First-principles data

rhombohedral Co2NiAu6Ga6 (R3)
functional: HISS
remark: doubtful: it includes the strain energy of another functional's geometry
energy of mixing from CoAu2Ga2 and NiAu2Ga2 in the P3m1 structure: 243.3 meV/atom

rhombohedral CoNi2Au6Ga6 (R3)
functional: HISS
remark: doubtful: it includes the strain energy of another functional's geometry
energy of mixing from CoAu2Ga2 and NiAu2Ga2 in the P3m1 structure: 120.8 meV/atom